crystal & space group & case & theory & remark & surface energy γ [J m-2] \\
\hline
PbTi$_{3}$ & #194 & (0001) surface, slab thickness = 4.7 Å & LDA & doubtful: it includes the strain energy of another functional's geometry & 1.67 \\